DFT results

rhombohedral Ag4CuS2(0001) (space group R-3m), 7.1 Å thick layer by DFT (r2SCAN) => surface energy σ 0.2 J m⁻²
tetragonal La3Ni2N3P2(100) (space group I4/mmm), 3.8 Å thick layer by SevenNet-0 (machine-learned potential) => surface energy σ 0.8 J m⁻²
triclinic Sc3AuO6(100) (space group P-1), 6.4 Å thick layer by DFT (r2SCAN) => surface energy σ 1.4 J m⁻²
NbMoN2 (space group P63/mmc), (11-20) surface, 7.2 Å film by DFT (LDA) (remark: doubtful: it includes the strain energy of another functional's geometry) => surface energy σ 3.2 J m⁻²